## clean Mo(110), MoO2Cl2 adsorbed on a full inhibitor layer of butylamine (bound by BuNH2 → C4H10N* + ½ H2; 5.9 per nm²), 1.54 nm² supercell, gas pressure 10 Pa
transition-state theory on r2SCAN+rVV10 results
remark: not checked against measurements; it binds more strongly between the inhibitors; the adsorbed precursor is ionized, so this holds only at about one per cell; with estimated vibrations
lg θeq for molecular adsorption at 400 °C, with no reactions considered: -7.9

## anatase (TiO2), complex formed by a vacancy on the oxygen sublattice and a vacancy on the titanium sublattice, charge -1, spin 1/2, about Cs symmetry, nucleus: O with 3 Ti at 1.94 to 1.98 Å, 2.65 Å from the atom with the most spin, mean of 2 alike
HSE06 hybrid DFT results
remark: this charge is never the stable one
¹⁷O A-tensor eigenvalue of smallest magnitude: -3.69 MHz
oxygen-17 hyperfine interaction tensor eigenvalue with the middle absolute value: -3.94 MHz
¹⁷O principal hyperfine coupling constant (largest in magnitude): -24.5 MHz
core correction A1c to the ¹⁷O Fermi-contact hyperfine coupling: 5.73 MHz

## amorphous oxide with a metal composition of In:Ga:Zn = 1:3:6, O atom (bonded to 1 In, 1 Ga and 2 Zn; 2.48 Å from the defect) at interstitial H (charge -1; as H on metal; nearest metals Ga at 1.6 Å, Zn at 1.9 Å, Ga at 2.5 Å, Zn at 3.2 Å and Zn at 3.5 Å)
r2SCAN meta-GGA results
remark: such values missed their lab check; a learned potential made the glass; usually not the lowest form at this charge
¹⁷O quadrupolar coupling constant C_Q: 3.43 MHz
EFG asymmetry parameter η: 0.60

## inward migration of H at the RuAl(100) surface with Al termination, hydrogen coverage 1.4 nm⁻², from the most favorable site on the surface to the most favorable one at most 2.15 Å beneath it, neglecting quantum tunneling
rev-vdW-DF2 + harmonic transition-state theory results
remark: not checked against measurements
log₁₀ k (T = 200 °C, k in s⁻¹): -1.1
log₁₀ k (T = 300 °C, k in s⁻¹): 1.3
log₁₀ k (T = 400 °C, k in s⁻¹): 3.0

## low quartz (SiO2), complex formed by substitutional arsenic on the silicon site and substitutional fluorine on the oxygen site, charge -1, spin 1/2, about C1 symmetry, nucleus: F with 1 Si at 1.58 Å, part of the defect, 2.83 Å from the atom with the most spin
DD-PBE0 on HSE06 geometries results
remark: this charge is never the stable one
isotropic ¹⁹F hyperfine coupling constant: 156 MHz
¹⁹F axial hyperfine parameter (A∥ − a_iso)/2: 13.7 MHz
Voronoi spin population of the atom: 0.032 electrons

## the reaction Al(Me-amd)(CH3)2* → Al(Me-amd)(CH3)* + CH3* on Al/Ni-terminated NiAl(110), Me-amd: N,N'-dimethylacetamidinate
rev-vdW-DF2 results
remark: this method missed its lab check
transition-state energy relative to the adsorbed reactant: 0.24 eV
transition-state level on the energy profile, with the gas-phase reactant as zero: -1.14 eV

## the gas-phase dissociative electron attachment e⁻ + GeMe2Et → GeMeEt⁻ + CH3
ωB97M-V//ωB97X-D3(BJ) results
remark: not checked against measurements
Eth (thermochemical, 0 K): 1.50 eV

## Ni2Al3 in P-3m1, interstitial C, most stable site, C next to 1 Ni and 4 Al
r2SCAN meta-GGA results
Bader charge on C: -2.35 e
C Bader volume: 15.9 Å^3

## first intermediate in the aqueous cleavage of the Ge-Ge bond of GeHF2-GeH3 (a cluster model of germanium) by F⁻, 3 further explicit waters, etchant at 1 mol/L, associative path; at this point: adduct
B3LYP-D4/C-PCM results
Ge–Ge distance to the leaving group: 2.434 Å

## zinc-doped tetragonal Hf0.5Zr0.5O2 (space group P42/nmc) with Zn on 3.12% of its cation sites and compensating vacancies on 1.56% of its O sites, lattice-matched to the polar phase's (001) plane under +2% biaxial strain, own minimum-energy orientation, cation disorder from a single Zr16Hf15ZnO63 SQS
r2SCAN+rVV10 results
remark: not checked against measurements; the tetragonal cell is distorted, and is tetragonal only on average
average high-frequency dielectric constant ε∞: 4.82

## baddeleyite-type HfO2, substitutional magnesium on the hafnium site, overall spin moment 1 μB when the defect charge is -1, 0 μB when it is -2
HSE06 hybrid DFT results
remark: one charge is never the lowest (negative U); from an extrapolated curve; such barriers missed their lab check, and real ones can be far lower
Marcus electron-capture barrier, q = -1: 2.38 eV

## gaseous PHMe2⁺, doublet, cation of: dimethylphosphine
ωB97X-D3(BJ) results
Hirshfeld atomic charge of P: 0.50 e
net Hirshfeld charge on the single-atom hydrogen ligand of the central phosphorus: 0.08 e
Hirshfeld charge per methyl ligand: 0.21 e
Hirshfeld spin density on P: 0.76
spin population (Hirshfeld) of the terminal hydrogen attached to the central phosphorus: 0.04
sum of Hirshfeld atomic spin populations within each CH3 ligand: 0.1